Computed values

compound; case; functional; remark; result
amorphous indium-gallium oxide (1:2 In:Ga); Ga atom (bonded to 5 O at 1.89 to 2.01 Å), defect-free, quenched sample 2; HSE06 on r2SCAN geometries; "such values missed their lab check; a learned potential made the glass; the sign means little, as η is near 1"; NQCC C_Q for Ga-71 -14.8 MHz
SiCO glass without hydrogen (carbon content 9 at.%, represented by Si₄₂C₁₀O₆₄); reaction Si-C + H2O → Si-OH + H-C of one molecule with one Si-C bond, lowest found in a search over such bonds; PBE0-D3(BJ) on r2SCAN+rVV10 geometries; "the same calculation in r2SCAN+rVV10 missed its lab check on reaction energies; the glass is a bond-switching model"; ΔE_rxn (vs. free molecule + empty glass, negative = favourable) -2.01 eV
bare amorphous Al2O3; "MoO2Cl2 adsorbed on a full inhibitor layer of (dimethylamino)trimethylsilane (bound by SiMe3(NMe2) → SiC4H12N* + CH3*; 0.9 per nm²), 1.11 nm² cell"; rev-vdW-DF2//r2SCAN+rVV10; "not checked against measurements; includes a rearrangement of the surface; one patch of a glass that a learned potential made"; molecular adsorption energy (negative if bound) -1.52 eV
amorphous SiO2 with 4.1 OH per nm²; "band of the torsion of OH bonded to Si (mixed with the bend of OH bonded to Si; the higher in wavenumber of 2 such; one mode per cell) at the reacting site after the step O-SiHCl2* + H2O → O-SiHCl(OH)* + HCl (earlier: SiHCl3 binds at O-H and loses Cl as HCl), 1.5 nm² cell"; r2SCAN+rVV10; "such values missed their lab check in r2SCAN+rVV10; one small patch, and a learned potential made the glass; the product may have lower forms"; vibrational frequency in the harmonic approximation 810 1/cm